DFT results

Formula & Space group & Functional & Energy per atom referenced to the I$\bar{4}$2d structure [meV atom⁻¹] \\
\hline
AgInSe2 & I41/amd & PET-MAD-S 1.6 (machine-learned potential) & 84.42 \\